DFT results

Ba3Ag2Au4 (C2/m, monoclinic); DFT-r2SCAN; g(EF): 0.31 per eV per atom
Cu5Au7Sn (Imm2, orthorhombic); DFT-r2SCAN; g(EF): 0.28 per eV per atom
ScAu8Ga2 (P-1, triclinic); DFT-r2SCAN; g(EF): 0.29 per eV per atom
Rh3CuZn2 (Cmmm, orthorhombic); DFT-r2SCAN; g(EF): 1.03 per eV per atom
Y8P3OSe4 (R-3m); DFT-r2SCAN; g(EF): 0.31 per eV per atom
Sr2PtGe2 (C2/m, monoclinic); DFT-r2SCAN; g(EF): 0.37 per eV per atom
Y2Fe3Ru (P63/mmc, hexagonal); DFT-r2SCAN; g(EF): 0.72 per eV per atom
PdAu4Zn (C2/m, monoclinic); DFT-r2SCAN; g(EF): 0.31 per eV per atom